Calculated properties

Vanadium (V, which isn't a vacancy) on Ga's site in Ga3AlP4 (space group P-43m) (an ordered alloy) was studied in DFT-r2SCAN, where its distance between V and its nearest neighbor P in the +1 charge state equals 2.34 angstrom, its Δr(V) from the lattice site, q = +1 equals 0.01 angstrom, its distance between V and its nearest neighbor P in the 0 charge state equals 2.38 angstrom, its Δr(V) from the lattice site, q = 0 equals 0.01 angstrom, its distance between V and its nearest neighbor P in the -1 charge state equals 2.40 angstrom and its Δr(V) from the lattice site, q = -1 equals 0.13 angstrom.